First-principles data

MS-PBEl gives the Cu₂GeSe₃ (100) surface in No. 36 (17.5-Å-thick slab) an EA of 4.24 eV.
MACE-MPA-0 (machine-learned potential) predicts that AlAu₂Hf in No. 194 has a softest optical mode frequency at q = 0 (negative if unstable) of 44.70 cm-1.
HISS gives a sheet of CoCl3 in C2/m (1 layer) a computed E_gap of 4.13 eV.
r²SCAN predicts that La₈AsP₃Se₄ in No. 5 has a density of states within about 0.4 eV of the Fermi energy of 0.401 states/eV per atom and a mixing energy relative to La₂AsSe and La₂PSe in the C2/c structure of 0.642 meV atom⁻¹.
GGA-PBEsol gives the Pt₅Co₄Fe (110) surface in No. 47 (4.3-Å-thick slab) a work function φ of 5.35 eV.
vdW-DF predicts that Nb4Mn3Fe in Pmmm has a density of states within about 0.4 eV of the Fermi energy of 0.686 states/eV per atom, a degree of spin polarisation around E_F of 25.95 % and a maximum spin magnetic moment on a single atom of 1.171 μB.
PBEsol+DMFT predicts that CrSb₃Se₈ in No. 166 has a maximum long-time d-shell magnetic moment in the paramagnetic phase of 2.824 μB and a maximum instantaneous local moment of a d shell of 3.150 μB.
r²SCAN+SOC gives a neutral La vacancy (site 2 of 5) in La14InSn in P4/mmm (32-atom cell, from the pure elements) (remark: doubtful: it includes the strain energy of another functional's geometry) an energy of formation of 1.43 eV.